Computed values

r2SCAN+SOC run on intermetallic ZrRhGa [P-62m, no. 189], (10-10) face, 6.2 Å thick finished: average DOS within approximately ±0.2 eV of the Fermi level = 0.988 states/eV per atom
DFT (r2SCAN) run on Sc5BiTe4 (scandium bismuth telluride) [Immm, no. 71] finished: ΔE_f = -1.2 eV per atom
DFT (PBEsol) run on Cs2WClBr5 [I4mm, no. 107], neutral W(i), 36-site supercell, all Δμ = 0 relative to the elemental phases finished: ΔE_f = 3.2 eV
DFT (PBEsol) run on WMo2S5Te [Cm], sheet, 1 layer (remark: doubtful) finished: conduction band minimum below the vacuum level = 3.7 eV